Within the study of a defect in HSE06 (with r²SCAN's lattice and size correction), vanadium substituting for In in InGaN₂ (I4̄2d, tetragonal) is found to have a HSE06-calculated depth ΔE of the deepest defect level from the closer of E_c and E_v of 0.65 eV.
Within a hydrogen-like model (on r²SCAN+rVV10's band mass), La on Sr's site in antiperovskite Sr3SnO (Pm-3m) (remark: a hydrogen-like estimate) is found to have a HSE06-calculated depth ΔE of the deepest defect level from the closer of E_c and E_v of 0.00 eV and a La donor level below the conduction band minimum (HSE06) of 0.00 eV.
Within the study of a defect in HSE06 (in r²SCAN's lattice), F substituting for O in Ba₃Ho₂O₆ (I4/mmm, tetragonal) (remark: 4f levels left out) is found to have a HSE06-calculated depth ΔE of the deepest defect level from the closer of E_c and E_v of 0.71 eV and an impurity donor depth below the bottom of the conduction band with the HSE06 hybrid functional of 0.71 eV.
Cl on Te's site in tetradymite (Bi14Te13S8) (R-3) was studied in a hydrogen-like model (on r²SCAN+rVV10's band mass) (remark: a hydrogen-like estimate), where its HSE06-calculated depth ΔE of the deepest defect level from the closer of E_c and E_v equals 0.00 eV and its Cl donor level below the conduction band minimum (HSE06) equals 0.00 eV.
Bi substituting for Ca in Ca₆SnO₈ (Fm3̄m, cubic) was studied in the study of a defect in HSE06 (with r²SCAN's lattice and size correction), where its HSE06-calculated depth ΔE of the deepest defect level from the closer of E_c and E_v equals 1.03 eV.
Within the study of a defect in HSE06 (with r²SCAN's lattice and size correction), an interstitial Co atom in cubic SrTiO₃ (Pm3̄m, cubic) is found to have a HSE06-calculated depth ΔE of the deepest defect level from the closer of E_c and E_v of 1.38 eV.
An interstitial Ni atom in MgHg₂S₃ (Imm2, orthorhombic) was studied in the study of a defect in HSE06 (with r²SCAN+rVV10's lattice and size correction), where its HSE06-calculated depth ΔE of the deepest defect level from the closer of E_c and E_v equals 0.72 eV.
As substituting for Bi in Bi₂SnS₄ (R3̄m, rhombohedral) was studied in the study of a defect in HSE06 (with r²SCAN+rVV10's lattice and size correction), where its HSE06-calculated depth ΔE of the deepest defect level from the closer of E_c and E_v equals 0.42 eV.
Br on Se's site in zinc-blende MgSe (F-43m) was studied in a hydrogen-like model (on r²SCAN+rVV10's band mass) (remark: a hydrogen-like estimate), where its HSE06-calculated depth ΔE of the deepest defect level from the closer of E_c and E_v equals 0.07 eV and its Br donor level below the conduction band minimum (HSE06) equals 0.07 eV.
As on Ge's site in Ga4GeSb2Te (I-42m) was studied in a hydrogen-like model (on r²SCAN+rVV10's band mass) (remark: a hydrogen-like estimate), where its HSE06-calculated depth ΔE of the deepest defect level from the closer of E_c and E_v equals 0.01 eV and its impurity donor depth below the bottom of the conduction band with the HSE06 hybrid functional equals 0.01 eV.
An interstitial Cu atom in Ga₂MoO₆ (P4₂/mnm, tetragonal) was studied in the study of a defect in HSE06 (with r²SCAN's lattice and size correction), where its HSE06-calculated depth ΔE of the deepest defect level from the closer of E_c and E_v equals 0.95 eV.
Br on Se's site in Ca3MgSe4 (P4/mmm) was studied in a hydrogen-like model (on r²SCAN+rVV10's band mass) (remark: a hydrogen-like estimate), where its HSE06-calculated depth ΔE of the deepest defect level from the closer of E_c and E_v equals 0.01 eV and its impurity donor depth below the bottom of the conduction band with the HSE06 hybrid functional equals 0.01 eV.
Ba substituting for Rb in Rb₄SCl₂ (I4₁/amd, tetragonal) was studied in a hydrogen-like model (on r²SCAN+rVV10's band mass) (remark: a hydrogen-like estimate), where its HSE06-calculated depth ΔE of the deepest defect level from the closer of E_c and E_v equals 0.18 eV and its impurity donor depth below the bottom of the conduction band with the HSE06 hybrid functional equals 0.18 eV.
Within a hydrogen-like model (on r²SCAN+rVV10's band mass), Po substituting for Bi in YBi₂O₄I (P4/mmm, tetragonal) (remark: a hydrogen-like estimate) is found to have a HSE06-calculated depth ΔE of the deepest defect level from the closer of E_c and E_v of 0.01 eV and an impurity donor depth below the bottom of the conduction band with the HSE06 hybrid functional of 0.01 eV.
Bi substituting for Ca in CaGa₂O₄ (Pna2₁, orthorhombic) was studied in the study of a defect in HSE06 (with r²SCAN's lattice and size correction), where its HSE06-calculated depth ΔE of the deepest defect level from the closer of E_c and E_v equals 0.40 eV.
Within a hydrogen-like model (on r²SCAN+rVV10's band mass), Ga on Cd's site in Cd3Zn2TeSe4 (Imm2) (remark: a hydrogen-like estimate) is found to have a HSE06-calculated depth ΔE of the deepest defect level from the closer of E_c and E_v of 0.01 eV and a Ga donor level below the conduction band minimum (HSE06) of 0.01 eV.
Within a hydrogen-like model (on r²SCAN+rVV10's band mass), Cl substituting for S in TlI-type SnS (remark: a hydrogen-like estimate) is found to have a HSE06-calculated depth ΔE of the deepest defect level from the closer of E_c and E_v of 0.00 eV and a Cl donor level below the conduction band minimum (HSE06) of 0.00 eV.